Simulation summary

At the r2SCAN+rVV10 level, a neutral Al atom on Si's site in clean Si(001)-2×1, strained by +3.0% in its plane (2.51 nm² cell) (remark: a bare dimer is flat rather than buckled in some state; includes a rearrangement of the surface; on this stretched face a flat dimer may be lower; the reference has a trapped carrier, so it depends on that one's depth) shows a mean nearest-neighbour Al–host distance in the fourth atomic layer, below a dimer row of 2.69 Å.
At the r2SCAN+rVV10 level, a neutral Al atom on Ga's site in clean (110)-oriented GaSb surface (in-plane supercell area 1.58 nm²) shows an average bond length between Al in the outermost atomic layer and its host neighbors of 2.64 Å, a mean distance from Al in the second atomic layer to its bonded host neighbours of 2.68 Å, a mean Al–host bond length d_avg at a site in the third atomic layer of 2.66 Å, a fourth-layer mean Al–host bond length of 2.66 Å and a mean Al-host bond distance (Al in the 6th atomic layer) of 2.66 Å.
According to r2SCAN+rVV10, a neutral Al atom on Si's site in clean Si(001)-(2×1) capped with a single atomic layer of As (in-plane supercell area 2.36 nm²) (remark: includes a rearrangement of the surface) has an average Al–host bond length, third atomic layer, beneath a dimer row of 2.41 Å.